First-principles data

With PBEsol, we obtain for the (010) surface of Ti2NbN4 in Cmmm a WF of 4.2 eV. With r2SCAN, we obtain for Rh2WO6 in I4/m, no. 87 a total magnetic moment per atom of 0.0 μB per atom.